compound, system, theory, shortest bond from adsorbate Ir to surface Ir [Å], shortest bond from adsorbate C to surface Ir [Å], longest Ir-C bond length within the adsorbate [Å], longest C-C bond length within the adsorbate [Å], longest Ir-O bond length within the adsorbate [Å], C-O bond length within the adsorbate [Å]
Ir(111) precovered with 5.6 CO/nm² and bearing adsorbed Ir(C2H4)2(acac), "1.61 nm² cell, acac: acetylacetonate", rev-vdW-DF2, 2.66, 2.11, 2.17, 1.50, 2.20, 1.25